Q: What does r²SCAN+rVV10 give for Au3Pt2 in R-3m?
A: The magnetic moment is 0.00 Bohr magnetons per atom.

Q: What does r²SCAN+rVV10 give for MgZrCl6 in P-31c?
A: The V/N is 25.4 Å³/atom.